{"formula": "Ru", "sg": "P63/mmc", "case": "Mo-H pair (Mo on Ru's site and interstitial H), 96-site supercell, 3.31 Å apart, sharing 3 host neighbours, H beside 6 Ru", "xc": "DFT-r2SCAN", "shortest H-Ru interatomic distance [Å]": 1.92}
{"formula": "the reaction 9 Cu(P(CH3)3)(acac)(g) + 13 Al(C2H5)3(g) → Cu9Al4(s) + 9 Al(C2H5)2(acac)(g) + 9 P(CH3)3(g) + 21 C2H4(g) + 21/2 H2(g)", "case": "acac: acetylacetonate", "xc": "RPBE//rev-vdW-DF2", "remark": "this method missed its lab check, putting depositions too far uphill", "reaction energy from total electronic energies [eV]": -4.29, "ΔrG at 200 °C, pi = 1 bar for every gas [eV]": -22.83, "ΔrG at 300 °C, pi = 1 bar for every gas [eV]": -26.04, "ΔrG at 400 °C, pi = 1 bar for every gas [eV]": -29.21}
{"formula": "amorphous HfO2 surface at a coverage of 6.7 F atoms per nm²", "case": "F atom (bonded to Hf of the surface) of reacted F2 (split into 2 × F (on Hf)), coverage 0.84 per nm²", "xc": "PBEsol ΔSCF on r2SCAN+rVV10 geometries", "remark": "not checked against measurements; one small patch, and a learned potential made the glass; the surface is metastable, as it has a lower form; other products may be lower", "F 1s core-electron binding energy shift (ΔCEBE) relative to F bound to F in an isolated F2 molecule [eV]": -7.65}
{"formula": "h-BN", "sg": "P63/mmc", "case": "Al on B's site, at the measured lattice, charge -1, spin 1/2, about Cs symmetry, nucleus: B with 3 N at 1.44 to 1.45 Å, 2.53 Å from the atom with the most spin, mean of 2 alike", "xc": "DFT-HSE06", "remark": "this charge is never the stable one; in a test radical the isotropic part was over 25% off the all-electron value", "boron-11 hyperfine tensor eigenvalue closest to zero [MHz]": -0.91, "principal ¹¹B hyperfine coupling constant with the second-largest absolute value [MHz]": 2.16, "¹¹B hyperfine tensor eigenvalue of largest magnitude [MHz]": -3.32, "part of the ¹¹B hyperfine constant a_iso due to core-electron spin polarization [MHz]": -2.25}
{"formula": "otherwise hydrogen-covered InN(0001) surface", "case": "reaction Ga(C2H5)3(g) + NH2* → NH(Ga(C2H5)2)* + C2H6(g) (exchange with a surface group; the two bonds swap partners) at a surface In atom, H on three top atoms in four, a neighbouring In bears H, 1.30 nm² cell", "xc": "rev-vdW-DF2//r2SCAN+rVV10", "remark": "not checked against measurements; a higher saddle may lie on the way; a lower path may exist; the saddle covers only a later part of the step; the saddle covers only part of the step; the surface rearranged as it relaxed", "reverse barrier height with respect to the products in their adsorbed state [eV]": 0.74}
{"formula": "a-InGaZnO (In:Ga:Zn = 1:1:2)", "case": "O atom (bonded to 1 In, 1 Ga and 1 Zn; 3.00 Å from the defect) at an O vacancy (charge +2; the missing O was bonded to 2 In and 1 Ga; nearest metals In at 2.3 Å, In at 2.3 Å, Ga at 3.2 Å, Ga at 3.3 Å and Ga at 3.3 Å)", "xc": "LAK on r2SCAN geometries", "remark": "such values missed their lab check; a learned potential made the glass; includes a lasting rearrangement of the glass", "¹⁷O C_Q [MHz]": 4.67}
{"formula": "thermal ALD of IrAl on Al/Ir-terminated IrAl(110) from Ir(C2H4)2Cp, then AlH(CH3)2", "case": "doses: 10 Pa for 2 s then 100 Pa for 10 s, with 5 s purges", "xc": "a mean-field microkinetic model on r2SCAN+rVV10//rev-vdW-DF2 (worse than guessing on published processes)", "remark": "this model missed its lab check; the model has no sink for the precursor's carbon, so any that stays limits growth; no growth of IrAl, with solid C favoured; that may be false, as this functional puts deposition too far uphill", "net number of Al atoms deposited per unit area per cycle at 300 °C [atoms/nm²]": 0.012, "net number of Ir atoms deposited per unit area per cycle at 300 °C [atoms/nm²]": 0.00}
{"formula": "aluminium (Al)", "sg": "Fm-3m", "case": "decohesion at a (111) layer of molybdenum atoms substituting for aluminum, 3.63 Mo per nm² or 1 per 4 primitive cells of the plane, neutral cell, cut between atomic planes 2.30 Å apart, with Mo in the crystal before cleaving", "xc": "DFT-r2SCAN", "remark": "estimated from the stress that remains", "out-of-plane expansion at the sheet [Å]": -0.04}
{"formula": "baddeleyite (zirconium(IV) oxide)", "case": "As atom occupying a Zr lattice site (As_Zr), net spin 0 μB at charge +1 and 1 μB at charge 0", "xc": "DFT-r2SCAN", "remark": "one charge is never the lowest (negative U); the carrier changes its orbital on the way; from an extrapolated curve; such barriers missed their lab check, and real ones can be far lower", "classical electron-capture energy barrier from the crossing of the configuration-coordinate curves, initial charge +1 [eV]": 0.01}
{"formula": "Ta2AlC", "sg": "P63/mmc", "case": "Ir migration by the vacancy mechanism, on Al's site, paired with a vacancy of Al", "xc": "DFT-r2SCAN", "remark": "this method missed its lab check", "diffusion activation energy at constant vacancy concentration [eV]": 0.98}
{"formula": "hydroxylated α-cristobalite SiO2(101) with 4.9 single silanols per nm²", "case": "reaction O-ZnCl* + Sb(SiMe3)3 → O-Zn(Sb(SiMe3)2)* + SiMe3Cl (ligand swap with a co-reactant; following O-H* + ZnCl2 → O-ZnCl* + HCl; the grafted Zn is bonded to one O and one OH of the surface), 1.63 nm² cell", "xc": "HSE06-D3(BJ)//r2SCAN+rVV10", "remark": "not checked against measurements; a lower path may exist", "surface reaction barrier from the adsorbed reactant, E_act [eV]": 1.54, "ΔE‡ measured from the infinitely separated reactants [eV]": -0.18, "reverse barrier height with respect to the products in their adsorbed state [eV]": 1.13}
{"formula": "ligand exchange [Fe(C5H7O2)(H2O)4]²⁺ + C5H7O2⁻ ⇄ [Fe(C5H7O2)2(H2O)2]⁺ + 2 H2O in aqueous medium", "case": "ligand, in any protonation state: acetylacetonate", "xc": "PBE0-D3(BJ)/SMD//B3LYP-D4 with no outer waters", "remark": "the same calculation in ωB97M-V/SMD missed its lab check; the method's mean absolute error on like measurements is 10.0 log units", "decadic logarithm of the complexation constant at 25 °C": 21.8}